When migration of the Hf interstitial in ordered zinc-blende Si0.5Ge0.5 (1+ charge state, unpaired electrons: 3) is calculated with DFT-HSE06 (remark: If the spin changes on the way, to 1 unpaired electrons, the barrier in r2SCAN could be as low as 1.88 eV; If the spin changes on the way, to 1 unpaired electrons, the barrier in HSE06 could be as low as 1.95 eV), the 3D migration barrier is 2.26 eV.